Simulation summary

According to r²SCAN+rVV10, a magnesium-for-antimony substitution in orthorhombic Sb2Se3 (4c site, 6-fold coordinated by selenium, average site–Se distance 2.95 Å) has a net atomic charge of Mg from Bader analysis, defect charge state +1 of 1.66 e and a net atomic charge of Mg from Bader analysis, defect charge state -1 of 1.66 e.